Calculated properties

crystal  space group  functional  effective mass of electrons [m_e]
Al$_{2}$P$_{2}$Sr  P6$_{3}$/mmc, hexagonal  r2SCAN+rVV10  0.38
HSTl  I4/m, tetragonal  r2SCAN  0.37
Cs$_{2}$I$_{6}$NiV  Fm$\bar{3}$m, cubic  r2SCAN+U  1.31
CaGeN$_{2}$  Pna2$_{1}$, orthorhombic  r2SCAN  0.35
NbTe4I  C2/c  r2SCAN+D4  0.82
Li$_{2}$MnN$_{2}$  P$\bar{3}$m1, trigonal  r2SCAN  1.21
BaO$_{3}$Te  R3m, rhombohedral  r2SCAN+rVV10  0.63
O$_{3}$PoSr  Pnma, orthorhombic  r2SCAN  0.30
O$_{3}$TeTl$_{2}$  P3, trigonal  r2SCAN  0.67
K$_{2}$Pt$_{3}$Te$_{4}$  Fmmm, orthorhombic  r2SCAN+rVV10  0.53
B$_{2}$BeCN$_{4}$  Cm, monoclinic  r2SCAN+rVV10  0.85
rhombohedral perovskite CsGeI$_{3}$  -  r2SCAN+rVV10  0.25